Simulation summary

Within DFT-PBE, ordered Hf0.5Zr0.5O2 (Pmmn) (ε_[001] = +1.6%, uniaxial) is found to have a distance from Zr to its farthest first-shell neighbor of 2.071 Å and a ⟨ε⊥⟩ of -0.147 %.